transition-state theory on HSE06-D3(BJ)//r2SCAN+rVV10 predicts that the reaction [C6H6N]* + HfCl4 → Cl* + [C6H6N]HfCl3 at a full inhibitor layer of aniline (bound by aniline + OH* → C6H6N* + H2O; 3.3 per nm²) on hydroxylated hexagonal La2O3(0001) (10.0 OH/nm²) (1.20 nm² supercell, gas pressure 10 Pa) (remark: not checked against measurements; from a constrained structure, not a true saddle; the constraint may raise the top; the products lie above the transition state; the slab has a lower form; the surface has many forms, and lower ones may exist; with estimated vibrations) has an Arrhenius Ea of the reaction from the adsorbed state at 250 °C of 0.28 eV, a log k (base 10, k in s⁻¹) for the surface reaction from the adsorbed state at 250 °C of 10.4 and a log10 γ (γ = reaction probability per collision) at 250 °C of -1.3.
transition-state theory on optB88-vdW//r2SCAN+rVV10 predicts that the reaction C4H10O3P* + H2 → BuPO3H2 + H* at a full inhibitor layer of butylphosphonic acid (bound by BuPO3H2 + OH* → PC4H10O3* + H2O; 3.4 per nm²) on amorphous MoO3 with an OH density of 4.1 nm⁻², as a model of native Mo oxide (1.46 nm² supercell, gas pressure 10 Pa) (remark: r2SCAN+rVV10 missed its lab check on layers' densities and losses; an upper limit; from a constrained structure, not a true saddle; one patch of a glass that a learned potential made; the reference surface relaxed to a lower form; with estimated vibrations) has an Arrhenius Ea of the reaction from the adsorbed state at 250 °C of 1.50 eV, a log k (base 10, k in s⁻¹) for the surface reaction from the adsorbed state at 250 °C of -2.8 and a log10 γ (γ = reaction probability per collision) at 250 °C of -16.5.
transition-state theory on optB88-vdW//r2SCAN+rVV10 predicts that the reaction O-H* + InMe3 → O-InMe2* + CH4 (InMe3 = trimethylindium) at a full inhibitor layer of butanethiol (bound by BuSH + OH* → C4H9S* + H2O; 3.3 per nm²) on a-HfO2 with an OH site density of 6.7 sites/nm² (1.19 nm² supercell, gas pressure 10 Pa) (remark: not checked against measurements; one patch of a glass that a learned potential made; with estimated vibrations) has an Arrhenius Ea of the reaction from the adsorbed state at 250 °C of 0.68 eV, a log k (base 10, k in s⁻¹) for the surface reaction from the adsorbed state at 250 °C of 6.6, a log10 kr (reverse reaction, kr in s⁻¹) at 250 °C of -6.8, a −kB d ln k_des/d(1/T) of the gaseous product at 250 °C of 0.09 eV, a log10(k_des/s⁻¹) of the gaseous product at 250 °C of 12.0 and a log10 γ (γ = reaction probability per collision) at 250 °C of -3.2.
transition-state theory on rev-vdW-DF2//r2SCAN+rVV10 predicts that the reaction Ru(C5H5)(C5H4)* + H2 → RuH(C5H4)* + CpH on wurtzite CoO(0001) with 5.7 bridging OH per nm² (a model of cobalt's native oxide), carrying the product of RuCp2 → C10H9Ru* + H* (by C-H scission, and then H2O leaves to the gas, taking the surface's OH with it) (1.40 nm² supercell, gas pressure 10 Pa) (remark: not checked against measurements; the precursor's own reaction is doubtful; this method nearly closes the oxide's gap) has an Arrhenius Ea of the reaction from the adsorbed state at 250 °C of 1.86 eV, a log k (base 10, k in s⁻¹) for the surface reaction from the adsorbed state at 250 °C of -6.6, a −kB d ln k_des/d(1/T) of the gaseous product at 250 °C of 0.67 eV, a log10(k_des/s⁻¹) of the gaseous product at 250 °C of 11.4 and a log10 γ (γ = reaction probability per collision) at 250 °C of -21.6.
transition-state theory on r2SCAN+rVV10 gives the reaction Si-H* + RuCp2 → Si-Ru(C5H5)* + CpH (RuCp2 = bis(cyclopentadienyl)ruthenium) on hydrogen-terminated silicon (110) surface with one H atom on each topmost Si (1.25 nm² supercell, gas pressure 10 Pa) (remark: this method missed its lab check on sticking probabilities) an Arrhenius Ea of the reaction from the adsorbed state at 250 °C of 2.33 eV, a log10 of the forward prefactor in s⁻¹ at 250 °C, with the adsorbed state as the initial state of 13.2, a log k (base 10, k in s⁻¹) for the surface reaction from the adsorbed state at 250 °C of -9.2, a log10 kr (reverse reaction, kr in s⁻¹) at 250 °C of 10.8 and a log10 γ (γ = reaction probability per collision) at 250 °C of -22.2.
transition-state theory on optB88-vdW//r2SCAN+rVV10 predicts that the reaction HfCp(NMe2)3 → Hf(C5H5)(NMe2)2* + NMe2* (HfCp(NMe2)3 = (cyclopentadienyl)tris(dimethylamido)hafnium) on bare copper(100) (1.01 nm² supercell, gas pressure 10 Pa) (remark: r2SCAN+rVV10 missed its lab check on sticking probabilities; crowded by its periodic images; the adsorbed molecule has a nearly broken bond) has an Arrhenius Ea of the reaction from the adsorbed state at 250 °C of 0.75 eV, a log k (base 10, k in s⁻¹) for the surface reaction from the adsorbed state at 250 °C of 2.5 and a log10 of forward reaction events per site per second at 250 °C, disregarding the reverse reaction of 0.0.
transition-state theory on rev-vdW-DF2//r2SCAN+rVV10 predicts that the reaction HfCl4 → HfCl3* + Cl* at a full inhibitor layer of octylphosphonic acid (bound by OctPO3H2 → PC8H18O3* + ½ H2; 5.4 per nm²) on bare tungsten(110) (1.48 nm² supercell, gas pressure 10 Pa) (remark: not checked against measurements; a higher saddle may lie on the way; from a constrained structure, not a true saddle; includes a rearrangement of the surface; the inhibitors move aside, over an unknown barrier; with estimated vibrations) has an Arrhenius Ea of the reaction from the adsorbed state at 250 °C of 2.38 eV, a log k (base 10, k in s⁻¹) for the surface reaction from the adsorbed state at 250 °C of -11.6 and a log10 γ (γ = reaction probability per collision) at 250 °C of -25.0.
transition-state theory on HSE06-D3(BJ)//r2SCAN+rVV10 gives the reaction O-H* + MoCl5 → O-MoCl4* + HCl at a full inhibitor layer of ethanol (bound by EtOH + OH* → C2H5O* + H2O; 3.4 per nm²) on amorphous WO3 with 4.1 × 10¹⁴ OH/cm² (model of W native oxide) (1.46 nm² supercell, gas pressure 10 Pa) (remark: not checked against measurements; a surface atom is drawn up, over an unknown barrier; from a constrained structure, not a true saddle; one patch of a glass that a learned potential made; the products lie above the transition state; with estimated vibrations) an Arrhenius Ea of the reaction from the adsorbed state at 400 °C of 0.64 eV, a log k (base 10, k in s⁻¹) for the surface reaction from the adsorbed state at 400 °C of 8.4 and a log10 γ (γ = reaction probability per collision) at 400 °C of -1.5.
transition-state theory on optB88-vdW//r2SCAN+rVV10 gives the reaction MoO2Br* + H2 → MoHO2* + HBr on amorphous Ta2O5 with 4.7 OH per nm², carrying the product of O-H* + MoO2Br2 → O-MoO2Br* + HBr (1.27 nm² cell, gas at 10 Pa) (remark: not checked against measurements; one patch of a glass that a learned potential made; the adsorbed and transition states count from slightly different forms of the surface; the precursor's own reaction is doubtful; the slab has a lower form) an Arrhenius Ea of the reaction from the adsorbed state at 250 °C of 1.53 eV and a log k (base 10, k in s⁻¹) for the surface reaction from the adsorbed state at 250 °C of -4.9.
transition-state theory on r2SCAN+rVV10 gives the reaction [C4H9S]* + HfCl4 → Cl* + [C4H9S]HfCl3 at a full inhibitor layer of butanethiol (bound by BuSH → C4H9S* + ½ H2; 5.7 per nm²) on bare iridium(111) (1.59 nm² supercell, gas pressure 10 Pa) (remark: not checked against measurements; from a constrained structure, not a true saddle; the top may be a constrained point on the way into the layer; with estimated vibrations) an Arrhenius Ea of the reaction from the adsorbed state at 250 °C of 2.69 eV, a log10 of the forward prefactor in s⁻¹ at 250 °C, with the adsorbed state as the initial state of 12.7, a log k (base 10, k in s⁻¹) for the surface reaction from the adsorbed state at 250 °C of -13.2, a log10 kr (reverse reaction, kr in s⁻¹) at 250 °C of -5.2 and a log10 γ (γ = reaction probability per collision) at 250 °C of -27.9.
transition-state theory on rev-vdW-DF2//r2SCAN+rVV10 gives the reaction MoO2Cl2 → MoO2Cl* + Cl* at a full inhibitor layer of (dimethylamino)trimethylsilane (bound by SiMe3(NMe2) + H* → SiC3H9* + C2H7N; 2.8 per nm²), less one molecule per cell, on hydroxylated wurtzite ZnO(0001), with 5.6 bridging OH per nm² (1.44 nm² cell, gas at 10 Pa) (remark: not checked against measurements; the polar slab has an unscreened field; with estimated vibrations) an Arrhenius Ea of the reaction from the adsorbed state at 400 °C of 0.49 eV, a log k (base 10, k in s⁻¹) for the surface reaction from the adsorbed state at 400 °C of 9.5, a log10 kr (reverse reaction, kr in s⁻¹) at 400 °C of 6.8 and a log10 of forward reaction events per site per second at 400 °C, disregarding the reverse reaction of 4.2.
transition-state theory on ωB97M-V//r2SCAN+rVV10 predicts that the reaction O-H* + Mo(PhEt)2 → O-Mo(PhEt)(PhEt·H)* (Mo(PhEt)2 = bis(ethylbenzene)molybdenum) on α-cristobalite SiO2(101) slab terminated by single silanols at a coverage of 4.9 nm⁻² (1.63 nm² supercell, gas pressure 10 Pa) (remark: r2SCAN+rVV10 missed its lab check on sticking probabilities; a lower path may exist) has an Arrhenius Ea of the reaction from the adsorbed state at 250 °C of 1.67 eV, a log k (base 10, k in s⁻¹) for the surface reaction from the adsorbed state at 250 °C of -4.3, a log10 kr (reverse reaction, kr in s⁻¹) at 250 °C of 2.0 and a log10 of forward reaction events per site per second at 250 °C, disregarding the reverse reaction of -8.7.
transition-state theory on rev-vdW-DF2//r2SCAN+rVV10 gives the reaction Ru(acac)3 → C15H20O6Ru* + H* (by C-H scission; Ru(acac)3 = tris(acetylacetonato)ruthenium) on bare cobalt(0001) (1.47 nm² supercell, gas pressure 10 Pa) (remark: this method missed its lab check on sticking probabilities; a higher saddle may lie on the way; crowded by its periodic images; the adsorbed molecule has a nearly broken bond; with estimated vibrations) an Arrhenius Ea of the reaction from the adsorbed state at 250 °C of 0.87 eV and a log k (base 10, k in s⁻¹) for the surface reaction from the adsorbed state at 250 °C of 3.2.
transition-state theory on r2SCAN+rVV10 predicts that the reaction CoCp2 → C10H9Co* + H* (by C-H scission; CoCp2 = bis(cyclopentadienyl)cobalt) at a full inhibitor layer of acetylacetone (enol) (bound by Hacac → C5H7O2* + ½ H2; 2.5 per nm²), less one molecule per cell, on bare Ru(0001) (1.57 nm² cell, gas at 10 Pa) (remark: not checked against measurements; with estimated vibrations) has an Arrhenius Ea of the reaction from the adsorbed state at 250 °C of 0.00 eV, a log10 of the forward prefactor in s⁻¹ at 250 °C, with the adsorbed state as the initial state of 11.7, a log k (base 10, k in s⁻¹) for the surface reaction from the adsorbed state at 250 °C of 11.7, a log10 kr (reverse reaction, kr in s⁻¹) at 250 °C of 9.9 and a log10 γ (γ = reaction probability per collision) at 250 °C of 0.0.
transition-state theory on optB88-vdW//r2SCAN+rVV10 predicts that the reaction MoOF3* + H2 → MoHOF2* + HF on disordered RuO2 layer on Ru(0001), with 3.8 OH per nm² (a model of ruthenium's native oxide), carrying the product of O-H* + MoOF4 → O-MoOF3* + HF (1.57 nm² cell, gas at 10 Pa) (remark: not checked against measurements; its electronic state is in doubt; one patch of a glass that a learned potential made) has an Arrhenius Ea of the reaction from the adsorbed state at 250 °C of 1.55 eV, a log k (base 10, k in s⁻¹) for the surface reaction from the adsorbed state at 250 °C of -4.9, a log10 kr (reverse reaction, kr in s⁻¹) at 250 °C of 8.3 and a log10 γ (γ = reaction probability per collision) at 250 °C of -17.3.
transition-state theory on HSE06-D3(BJ)//r2SCAN+rVV10 gives the reaction O-H* + AsH3 → O-AsH2* + H2 (with that O pulled off the surface in the product's settled form, so that the unit has no bond to the surface) on amorphous Al2O3 with 7.2 OH per nm² (1.11 nm² cell, gas at 10 Pa) (remark: r2SCAN+rVV10 missed its lab check on sticking probabilities; a lower path may exist; one patch of a glass that a learned potential made; the slab has a lower form) an Arrhenius Ea of the reaction from the adsorbed state at 250 °C of 1.92 eV, a log k (base 10, k in s⁻¹) for the surface reaction from the adsorbed state at 250 °C of -7.4 and a log10 γ (γ = reaction probability per collision) at 250 °C of -18.9.
transition-state theory on optB88-vdW//r2SCAN+rVV10 gives the reaction Mo(CO)6 → Mo(CO)5* + CO* on clean (010) surface of orthorhombic NiSi (Pnma, b < a and b < c) (1.13 nm² supercell, gas pressure 10 Pa) (remark: r2SCAN+rVV10 missed its lab check on sticking probabilities; a lower path may exist; the slab has a lower form) an Arrhenius Ea of the reaction from the adsorbed state at 250 °C of 0.89 eV, a log k (base 10, k in s⁻¹) for the surface reaction from the adsorbed state at 250 °C of 6.4, a log10 kr (reverse reaction, kr in s⁻¹) at 250 °C of -1.9 and a log10 of forward reaction events per site per second at 250 °C, disregarding the reverse reaction of 0.7.
transition-state theory on r2SCAN+rVV10 gives the reaction C4H11O3Si* + H2 → Si(nBu)(OH)3 + H* at a full inhibitor layer of butyltrihydroxysilane (bound by Si(nBu)(OH)3 + NH2* → SiC4H11O3* + NH3; 3.4 per nm²) on non-crystalline Si3N4 with 4.3 surface NH2 and 4.3 surface NH per square nanometer (1.16 nm² supercell, gas pressure 10 Pa) (remark: this method missed its lab check on layers' densities and losses; its edge-sharing tetrahedra may be unusually reactive; one patch of a glass that a learned potential made; the slab has a lower form) an Arrhenius Ea of the reaction from the adsorbed state at 250 °C of 2.82 eV, a log10 of the forward prefactor in s⁻¹ at 250 °C, with the adsorbed state as the initial state of 10.8, a log k (base 10, k in s⁻¹) for the surface reaction from the adsorbed state at 250 °C of -16.4, a log10 kr (reverse reaction, kr in s⁻¹) at 250 °C of -1.3, a −kB d ln k_des/d(1/T) of the gaseous product at 250 °C of 1.13 eV and a log₁₀ of the Arrhenius prefactor for desorption of the gaseous reaction product, in s⁻¹, at 250 °C of 20.4.
transition-state theory on rev-vdW-DF2//r2SCAN+rVV10 predicts that the reaction [C2H3O2]* + Mo(CO)6 → [C2H3O2]Mo(CO)5* + CO at a full inhibitor layer of acetic acid (bound by AcOH → C2H3O2* + ½ H2; 5.6 per nm²) on clean TiN(100) surface (1.78 nm² supercell, gas pressure 10 Pa) (remark: not checked against measurements; other bonds change too; with estimated vibrations) has an Arrhenius Ea of the reaction from the adsorbed state at 250 °C of 2.33 eV, a log k (base 10, k in s⁻¹) for the surface reaction from the adsorbed state at 250 °C of -11.8, a log10 kr (reverse reaction, kr in s⁻¹) at 250 °C of 5.8 and a log10 γ (γ = reaction probability per collision) at 250 °C of -25.8.
transition-state theory on r2SCAN+rVV10 gives the reaction C2H5O* + H2 → EtOH + H* at a full inhibitor layer of ethanol (bound by EtOH + OH* → C2H5O* + H2O; 4.5 per nm²) on hydroxylated monoclinic ZrO2 (-111) surface with a bridging OH density of 4.5 nm⁻² (1.33 nm² supercell, gas pressure 10 Pa) (remark: this method missed its lab check on layers' densities and losses) an Arrhenius Ea of the reaction from the adsorbed state at 250 °C of 1.30 eV, a log10 of the forward prefactor in s⁻¹ at 250 °C, with the adsorbed state as the initial state of 11.0, a log k (base 10, k in s⁻¹) for the surface reaction from the adsorbed state at 250 °C of -1.5, a log10 kr (reverse reaction, kr in s⁻¹) at 250 °C of 10.2, a −kB d ln k_des/d(1/T) of the gaseous product at 250 °C of 1.03 eV and a log₁₀ of the Arrhenius prefactor for desorption of the gaseous reaction product, in s⁻¹, at 250 °C of 16.9.
transition-state theory on r2SCAN+rVV10 gives the reaction C6H6N* + H2 → aniline + H* at a full inhibitor layer of aniline (bound by aniline → C6H6N* + H*; 4.5 per nm²) on clean C54-TiSi2(001) (1.57 nm² supercell, gas pressure 10 Pa) (remark: this method missed its lab check on layers' densities and losses; the slab has a lower form) an Arrhenius Ea of the reaction from the adsorbed state at 250 °C of 0.99 eV, a log10 of the forward prefactor in s⁻¹ at 250 °C, with the adsorbed state as the initial state of 12.4, a log k (base 10, k in s⁻¹) for the surface reaction from the adsorbed state at 250 °C of 2.9 and a log10 γ (γ = reaction probability per collision) at 250 °C of -12.0.
transition-state theory on r2SCAN+rVV10 gives the reaction [C4H9S]* + Ru(tmm)(CO)3 → [C4H9S]Ru(tmm)(CO)2* + CO (Ru(tmm)(CO)3 = tricarbonyl(trimethylenemethane)ruthenium) at a full inhibitor layer of butanethiol (bound by BuSH → C4H9S* + ½ H2; 5.0 per nm²), less one molecule per cell, on Mo(110), with half a layer of O in threefold hollows (2×1) (1.82 nm² cell, gas at 10 Pa) (remark: not checked against measurements; a higher saddle may lie on the way; an unconfirmed saddle; the reference layer relaxed to a lower form; with estimated vibrations) an Arrhenius Ea of the reaction from the adsorbed state at 250 °C of 2.20 eV, a log10 of the forward prefactor in s⁻¹ at 250 °C, with the adsorbed state as the initial state of 12.5, a log k (base 10, k in s⁻¹) for the surface reaction from the adsorbed state at 250 °C of -8.7, a log10 kr (reverse reaction, kr in s⁻¹) at 250 °C of 8.2 and a log10 γ (γ = reaction probability per collision) at 250 °C of -22.8.
transition-state theory on r2SCAN+rVV10 predicts that the reaction [C4H9S]* + MoCl5 → Cl* + [C4H9S]MoCl4 at a full inhibitor layer of butanethiol (bound by BuSH → C4H9S* + ½ H2; 7.0 per nm²) on bare Rh(111) (0.99 nm² cell, gas at 10 Pa) (remark: not checked against measurements; a surface atom is drawn up, over an unknown barrier; an inhibitor lifts off the surface, over an unknown barrier; from a constrained structure, not a true saddle; r2SCAN+rVV10's magnetism here may be an artefact; the adsorbed precursor is ionized, so this holds only at about one per cell; with estimated vibrations) has an Arrhenius Ea of the reaction from the adsorbed state at 400 °C of 3.96 eV, a log10 of the forward prefactor in s⁻¹ at 400 °C, with the adsorbed state as the initial state of 11.6 and a log k (base 10, k in s⁻¹) for the surface reaction from the adsorbed state at 400 °C of -18.0.
transition-state theory on rev-vdW-DF2//r2SCAN+rVV10 predicts that the reaction Mo(C6H6)(C6H5)* + H2 → Mo(C6H5)(H2)* + C6H6 (with the co-reactant's H-H bond parted) on Cu2O(100) with 5.6 bridging OH per nm² (a model of copper's native oxide), carrying the product of Mo(C6H6)2 → C12H11Mo* + H* (by C-H scission) (1.43 nm² supercell, gas pressure 10 Pa) (remark: not checked against measurements; a higher saddle may lie on the way; a lower path may exist; an approximate top, which may be no true saddle; an unconfirmed saddle; the precursor's own reaction is doubtful; with estimated vibrations) has an Arrhenius Ea of the reaction from the adsorbed state at 250 °C of 1.45 eV, a log k (base 10, k in s⁻¹) for the surface reaction from the adsorbed state at 250 °C of -1.8 and a log10 γ (γ = reaction probability per collision) at 250 °C of -14.9.